Calculations on an O atom (in O2; bonded to O, and to Si of the surface) of reacted O2 (turned into CH3O2 (with CH3 from the slab, on Si)) on CH3-capped (101) facet of SiO2 in the α-cristobalite phase with 4.9 Si–CH3 bonds per nm² (adsorbed at an areal density of 0.61/nm²) with r2SCAN+rVV10 (remark: other products may be lower) yield a r(O-O) of 1.47 angstrom, an O–Si bond length to the surface of 1.66 angstrom and a z − z(top heavy atom of the adsorbate-free surface) of -0.8 angstrom.